La2FePdO6 (R-3, No. 148)
functional: r2SCAN
remark: not the ground state
cell length a: 5.680 Å
lattice parameter c: 13.36 Å
theoretical density: 7.157 g/cm^3
average nearest-neighbour interatomic distance: 2.075 Å
smallest interatomic separation: 1.983 Å

BaSrLaTaO6 (Cm, No. 8)
functional: r2SCAN
volume: 15.7 Å^3/atom

TaNb2Al9(110) slab (C2/m, No. 12), 10.5-Å-thick slab
functional: PBEsol
specific surface energy: 2.27 J m⁻²

Zr3CrSe6 (R-3, No. 148), bismuth atom occupying a zirconium lattice site (site 2 of 2), 1 of 9 replaced
functional: r2SCAN
cell length a: 6.606 Å
lattice parameter c: 19.16 Å
mean dopant-site bond length (CN = 6): 2.886 Å
atomic volume change ΔΩ/Ω0: 3.479 %